compound & space group & case & functional & remark & result \\
\hline
the gas-phase dissociation TaCl5(AsH3) → TaCl4(AsH3) + Cl & - & - & r²SCAN-D4//ωB97X-D3(BJ) & not checked against measurements & BDE at 0 K 3.81 eV \\
GaAl7N8 & Cm & Si on Ga's site, an ordered alloy, with the pure elements as reservoirs & HSE06 & not checked against measurements & formation energy with the Fermi level at midgap -1.38 eV; favored charge state for the Fermi level at the gap center 1 e; formation energy in the +1 charge state with the Fermi level at the valence band maximum -3.99 eV \\
gas-phase reaction AsH2(NEt2) → AsH2 + NEt2 & - & - & a collision-limit estimate on ωB97M-V//PBE0-D3(BJ) & not checked against measurements & upper limit of log10 k∞ (k∞ in s⁻¹) at 200 °C -4.8; upper limit of log10 k∞ (k∞ in s⁻¹) at 300 °C -0.7; upper limit of log10 k∞ (k∞ in s⁻¹) at 400 °C 2.1 \\
amorphous InGaZnO4 with 6.9 OH per nm² & - & O atom (in C6H17N2OZr; bonded to H and Zr, and to Zn of the surface; accepting an H bond from O, donating an H bond to O) of the adsorbed product of the step O-Zr(NEtMe)3* + H2O → O-Zr(NEtMe)2(OH)* + HNEtMe (earlier: Zr(NEtMe)4 binds at O-H and loses NEtMe as HNEtMe), coverage 0.86 per nm² & r²SCAN ΔSCF on r²SCAN+rVV10 geometries & not checked against measurements; one small patch, and a learned potential made the glass; the surface is metastable, as it has a lower form; the product may have lower forms & O 1s chemical shift referenced to the oxygen atom bonded to 2 H in the free H$_2$O molecule -4.07 eV; initial-state part of BE(O 1s) − BE(1s of O bonded to 2 H in H$_2$O gas) -0.39 eV; screening contribution to the O 1s binding energy shift with respect to O bound to 2 H atoms in gaseous H$_2$O -3.68 eV \\
TaCp(NH)(CO) adsorbed on N-terminated ε-TaN(10-11) & - & - & RPBE//rev-vdW-DF2 & the same calculation in rev-vdW-DF2 missed its lab check & formation energy relative to Ta(s), CH$_4$(g), H$_2$O(g), NH$_3$(g) and H$_2$(g) 5.19 eV \\
Ar + Re system (two neutral atoms in free space) & - & collision treated classically, repulsive wall only, lowest state found, as a function of relative translational energy & scalar-relativistic CCSD(T) & not checked against measurements & diffusion cross-section Q⁽¹⁾ at E = 100 eV 4.26 Å²; diffusion cross-section Q⁽¹⁾ at E = 300 eV 2.63 Å²; diffusion cross-section Q⁽¹⁾ at E = 1000 eV 1.42 Å² \\
gaseous NMe2Pr⁺ & - & doublet, cation of: N,N-dimethylpropylamine & ωB97X-D3(BJ) & - & vibrational zero-point energy 4.835 eV \\
one Li atom on free-standing monolayer graphene with a V2 defect singly H-terminated at all 4 rim sites & - & as-landed position, N$_{sheet}$ = 74 with PBC & r²SCAN+rVV10 & - & work function of the atom-bearing side 3.20 eV \\
charge-compensated Bi-doped tetragonal ZrO$_2$ (P42/nmc) with Bi on 18.8% of cation sites and vacancies on 4.69% of O sites & - & σ = 0, single SQS configuration, Zr$_{26}$Bi$_6$O$_{61}$ & HSE06 & not checked against measurements; the tetragonal cell is distorted, and is tetragonal only on average & computed E$_{gap}$ (counting any defect levels) 4.46 eV \\
orthorhombic zirconium ruthenium phosphide & - & r2SCAN-optimized geometry with lattice parameters b < a < c & LAK + Boltzmann transport with a constant mean free path & the same calculation in r2SCAN missed its lab check & normal Hall coefficient at 295 K (low field along a, negative for n-type conduction) -1.05 ×10⁻¹⁰ m³/C; ordinary R$_H$ (B ∥ b, B → 0, 295 K) 0.533 ×10⁻¹⁰ m³/C; initial slope dρ_H/dB of the ordinary Hall resistivity at 295 K for B ∥ c (negative if electron-like) -0.131 ×10⁻¹⁰ m³/C; orientationally averaged weak-field ordinary Hall coefficient at 295 K -0.215 ×10⁻¹⁰ m³/C \\
pristine (010) facet of Pnma NiSi (smallest lattice constant b) & - & intact adsorbed MeOH, 0.89 nm⁻² coverage & r²SCAN on r²SCAN+rVV10 geometries & the thin slab distorts; the surface is metastable, as it has a lower form & work function (WF) of the surface with the adsorbed species 4.04 eV \\
gas-phase dissociation Si(NH2)(NMe2)2 → Si(NMe2)2 + NH2 & - & - & ωB97M-V//ωB97X-D3(BJ) & not checked against measurements & BDE at 0 K 2.40 eV \\
elementary step CCHCHCO* → CCHCHC* + O* on O-covered Rh(111) with 6.0 preadsorbed O atoms per nm² & - & lateral cell area: 1.01 nm² & r²SCAN+rVV10//rev-vdW-DF2 & not checked against measurements; the layer rearranges into a higher form than its reference, and a lower one may exist; the slab's lower magnetic state isn't used & surface reaction energy ΔE, each adsorbate in its own cell 0.21 eV \\
HCN adsorbed on Ru(0001) & - & - & detailed balance with unit sticking on optB88-vdW//rev-vdW-DF2 & the same calculation in rev-vdW-DF2 missed its lab check on binding energies & log10 of the desorption rate constant in s⁻¹ at 200 °C -2.7; log10 of the desorption rate constant in s⁻¹ at 300 °C 0.7; log10 of the desorption rate constant in s⁻¹ at 400 °C 3.1 \\
bare RuAl (110) substrate & - & surface Ru atom (bonded to H, 6 Al and 4 Ru, and to Si of the adsorbate; 0.2 Å above the adsorbate-free surface's top heavy atom) beside reacted SiH(NMe2)3 (split into C6H18N3Si (on Ru) and H (on Ru)), 1.00 nm⁻² coverage & RPBE ΔSCF on r²SCAN+rVV10 geometries & its lab check passed, but had no case like this; its calibration, in a metal, may not carry over; other products may be lower & Ru 3d5/2 core-level binding energy relative to E$_F$ (calibrated against one experimental peak) 278.99 eV \\
zinc-blende gallium monoarsenide & - & N interstitial defect, charge 0, spin 1/2, about C2v symmetry, nucleus: N with 1 As at 1.78 Å and 2 Ga at 1.91 to 1.92 Å, part of the defect, 1.78 Å from the atom with the most spin & HSE06 & - & ¹⁴N principal hyperfine coupling constant (smallest in magnitude) -0.97 MHz; ¹⁴N principal hyperfine coupling constant (middle by magnitude) -1.78 MHz; largest-magnitude principal value of the ¹⁴N hyperfine tensor 10.9 MHz; core-polarization correction to the ¹⁴N Fermi-contact hyperfine coupling -3.51 MHz \\
pristine ($\bar{1}$11) facet of m-HfO$_2$ & - & C atom (in C4F5; bonded to 2 C and F) of reacted hexafluorobutadiene (split into C4F5 (on Hf and O) and F (on Hf)), 0.76 nm⁻² coverage & r²SCAN+rVV10 & other products may be lower & minimum C–C bond length 1.28 Å; largest bonded C–C distance 1.51 Å; bonded C–F distance 1.41 Å; height relative to the topmost heavy atom of the surface before adsorption 2.1 Å \\
Mo(110), with half a layer of O in threefold hollows (2×1) & - & Cl atom (bonded to Al, and to Mo of the surface; one of 2 alike) of intact adsorbed AlCl3, coverage 0.89 per nm² & r²SCAN ΔSCF on r²SCAN+rVV10 geometries & its lab check passed, but had no case like this; at best metastable, as a reacted form is lower & Cl 2p3/2 core-level binding energy relative to E$_F$ (calibrated against one experimental peak) 199.19 eV \\
Rb + Bi system (two neutral atoms in free space) & - & lowest-energy electronic solution found, vs. two non-interacting atoms & scalar-relativistic Hartree-Fock & not checked against measurements & interaction energy at a separation of 0.35 Å 10460.2 eV; interaction energy at a separation of 0.4 Å 7229.7 eV; interaction energy at a separation of 0.45 Å 5083.4 eV; interaction energy at a separation of 0.5 Å 3636.8 eV; interaction energy at a separation of 0.6 Å 2004.5 eV; interaction energy at a separation of 0.7 Å 1190.0 eV \\
Ce-alloyed polar Pca2₁ Hf$_{0.5}$Zr$_{0.5}$O$_2$ with Ce on 3.12% of cation sites & - & zero external stress, single Zr$_{16}$Hf$_{15}$CeO$_{64}$ SQS cell, lowest-lying free (unconstrained) switching path found, 32-f.u. cell & HSE06 on r²SCAN+rVV10 geometries & - & computed E$_{gap}$ (at the transition state) 4.16 eV \\
SiMe(NMe2)3 adsorbed on bare Cu(111) & - & coverage 1.14 × 10¹⁴ cm⁻², molecular state & r²SCAN+rVV10 & this method missed its lab check & E$_{ad}$ (negative values indicate attraction to the surface) -1.00 eV \\
the aqueous cleavage of the Si-Si bond of Si(SiH3)2(OH)-SiH3 (a cluster model of silicon) by F⁻ with NH4⁺ & - & 3 further explicit waters, etchant at 1 mol/L, its parts already together, associative path & ωB97M-V/SMD//B3LYP-D4 & this method missed its lab check & ΔE$_{el}$(separated reactants → product complex) -112.0 kJ mol⁻¹ \\
α-quartz SiO2(0001) with 9.7 F per nm² & - & etch step (*O)2SiF2 + COF2(g) → (*O)SiF3 + *OCOF (COF2 breaking the Si-O back bond), 1.44 nm² cell & r²SCAN+rVV10 & one edge is a state of the slab's back & slab HOMO energy vs. vacuum before the reaction step -9.36 eV; energy of the lowest unoccupied state of the initial slab, referenced to vacuum -2.79 eV \\
reaction Al(CH$_3$)$_2$* + TaI$_5$* → Al(CH$_3$)$_2$I* + TaI$_4$* on the Al-terminated Al$_3$Ta(110) surface & - & - & optB88-vdW//rev-vdW-DF2 & the same calculation in rev-vdW-DF2 missed its lab check; a lower minimum lies just before the saddle; further bonds break past the saddle; the top lies below the separated reactants or products & E$_a$ relative to separately adsorbed reactants -0.12 eV \\
Y + I system (two neutral atoms in free space) & - & lowest-energy electronic solution found, vs. two non-interacting atoms & scalar-relativistic ωB97M-V & not checked against measurements & interaction energy at a separation of 0.8 Å 618.3 eV; interaction energy at a separation of 0.9 Å 393.3 eV; interaction energy at a separation of 1 Å 262.1 eV; interaction energy at a separation of 1.1 Å 179.9 eV; interaction energy at a separation of 1.2 Å 125.4 eV; interaction energy at a separation of 1.3 Å 87.45 eV \\
β-Si$_3$N$_4$(0001) with surface densities of 6.0 NH$_2$/nm² and 6.0 NH/nm² & - & etch step ClF3(g) → ClF2 (near the surface, with no covalent bond to it) + F (held as an anion, near the surface but with no covalent bond to it), with none of the surface's bonds parted (the first reaction of ClF3 near the Si-N back bond (to *NH) of (*N)2(*NH)SiF), A = 1.50 nm² per surface cell & RPBE//r²SCAN+rVV10 & not checked against measurements & adsorption energy before reaction (negative if bound) 0.03 eV; reaction energy relative to the separated reactants -0.46 eV \\
one Mo atom on free-standing monolayer 1T-ZrS2 with one S vacancy in the upper face & - & where it lands from below & r²SCAN+rVV10 & this method missed its lab check & z − z$_{mid}$, with z$_{mid}$ the mid-plane of the sheet -1.92 Å \\
cubic elemental tantalum & #229 & under uniaxial tension along [210], all other stress components relaxed & r2SCAN & - & stiffness of the softest long-wavelength acoustic mode at a tensile strain of 17.5% -1.2 GPa \\
I + Xe system (two neutral atoms in free space) & - & lowest-energy electronic solution found, vs. two non-interacting atoms & scalar-relativistic PBE0 & not checked against measurements & interaction energy at a separation of 0.8 Å 814.2 eV; interaction energy at a separation of 0.9 Å 526.4 eV; interaction energy at a separation of 1 Å 345.9 eV; interaction energy at a separation of 1.1 Å 234.2 eV; interaction energy at a separation of 1.2 Å 162.9 eV; interaction energy at a separation of 1.3 Å 115.5 eV \\
zinc-blende GaP & F-43m & N on P's site next to a vacancy of P, in its lowest form at each charge & HSE06 & not checked against measurements & (+3/+1) thermodynamic transition level above the valence band edge 0.23 eV; linear pressure coefficient of ε(+3/+1) − E$_{VBM}$ -85 meV/GPa; d(E$_C$ − E$_T$)/dp, +3/+1 level 65 meV/GPa \\
4H-SiC & P63mc & B on C's site next to interstitial O, 4H polytype, charge -1, on the C site with 4 Si at 1.89 Å, atom: Si with 1 B at 1.89 Å and 3 C at 1.90 Å, 1.9 Å from the defect & PBEsol ΔSCF on r²SCAN geometries & such values missed their lab check; the frozen core may make Si's shifts 10 to 20% too large & Si 2p core-level shift relative to the same site in the perfect crystal -1.19 eV; Si 2p core-level binding energy shift relative to the average over Si sites in the perfect crystal -1.21 eV \\
gas-phase dissociation Ta(NtBu)(NMe2) → Ta(NMe2) + NtBu & - & - & r²SCAN-D4//ωB97X-D3(BJ) & not checked against measurements & BDE at 0 K 5.76 eV \\